First-principles data

Compound & Case & Functional & Remark & Result \\
\hline
isolated neutral Te–Ir diatomic system & most stable electronic state found, E = 0 for the dissociated atoms & scalar-relativistic r2SCAN & not checked against measurements; lacks spin-orbit coupling, which matters here & interatomic potential energy U(r) at r = 1.2 Å 131.7 eV; interatomic potential energy U(r) at r = 1.3 Å 84.12 eV; interatomic potential energy U(r) at r = 1.4 Å 53.07 eV; interatomic potential energy U(r) at r = 1.5 Å 32.36 eV; interatomic potential energy U(r) at r = 1.6 Å 18.89 eV; interatomic potential energy U(r) at r = 1.8 Å 4.556 eV \\
the reaction RuI2* → RuI* + I* on Ru(0001) & - & harmonic transition-state theory on r2SCAN+rVV10//rev-vdW-DF2 & the same calculation in rev-vdW-DF2 missed its lab check on barriers; a pose with a barely broken bond is lower & log10 of the backward rate constant in site⁻¹ s⁻¹ at 300 °C and unit coverages 11.4 \\
Cs adatom on pristine freestanding monolayer h-BN & where the atom settles on the sheet & r2SCAN+rVV10 & this method missed its lab check & out-of-plane distance from the centre plane of the sheet 3.41 Å \\
gas-phase dissociative electron attachment e⁻ + ZnMe(NHtBu) → Zn(NHtBu) + CH3⁻ & - & PBE0-D3(BJ)//ωB97X-D3(BJ) & not checked against measurements & thermodynamic threshold energy at 0 K 3.22 eV \\
P2O5-SiO2 glass with an atomic ratio Si:P of 8:1 (model composition Si$_{32}$P$_4$O$_{74}$) & reaction P=O + NH3 → P(NH2)-OH of one molecule with one P=O bond, at one 1.45 Å bond picked for a low transition state, with the attacked P bonded to 4 O, and the double bond's O to 1 P, before the molecule comes & r2SCAN+rVV10 & the glass is a bond-switching model & q$_{Bader}$(attacked P) 3.76 e; net charge of the double-bond O atom (Bader partitioning) -1.46 e \\
isolated neutral Fe–La diatomic system & spin-polarized (unrestricted), lowest state found & scalar-relativistic r2SCAN & - & expectation value of the total spin-squared operator S² at r = 1.3 Å 0.75; expectation value of the total spin-squared operator S² at r = 1.4 Å 0.75; expectation value of the total spin-squared operator S² at r = 1.5 Å 0.75; expectation value of the total spin-squared operator S² at r = 1.6 Å 0.75; expectation value of the total spin-squared operator S² at r = 1.8 Å 0.76; expectation value of the total spin-squared operator S² at r = 2 Å 1.21 \\
C-type scandia & Mo$_{\mathrm{Sc}}$, 8a site, 6-fold coordinated by O, average neighbour distance 2.12 Å, with elemental reservoirs & rev-vdW-DF2 with HSE06 band edges & not checked against measurements & defect formation enthalpy with the Fermi energy at midgap 5.35 eV; stable charge state q at midgap E$_F$ 1 e \\
gas-phase reaction SiI3OCH3 → SiHI3 + HCHO & - & ωB97M-V//PBE0-D3(BJ) & this method missed its lab check on main-group barriers & enthalpy barrier at 298 K for one step 323.4 kJ mol⁻¹ \\